Computed values

Compound & Case & Method & Remark & Soft-mode frequency along the a axis [cm^-1] & Soft-mode frequency along the b axis [cm^-1] & Soft-mode wavenumber along c [cm^-1] & Proportion of the ionic dielectric response along a arising from the soft phonon & Fractional soft-mode contribution to ε_ion along b & Relative contribution of the soft mode to the lattice dielectric constant along c \\
\hline
CaO:Ba (rock salt, 4 Ba_Ca in 16 f.u.) & single quasirandom supercell with P1 symmetry at zero stress, pseudocubic axes a, b, c from shortest to longest & PBEsol & the same calculation in r2SCAN+rVV10 missed its lab check & 141 & 156 & 141 & 0.12 & 0.08 & 0.11 \\